With HSE06 on r²SCAN geometries, we obtain for an O atom (bonded to 2 Ga and 1 Zn; 3.16 Å from the defect) at interstitial H (charge +1; as a hydroxyl; nearest metals Ga at 2.3 Å, Ga at 2.6 Å, In at 2.8 Å, In at 3.1 Å and In at 3.1 Å) in melt-quenched amorphous InGaZnO4 (quench rate 3 K/ps) (remark: such values missed their lab check; a learned potential made the glass) a ¹⁷O quadrupole coupling constant (C_Q) of 4.55 MHz.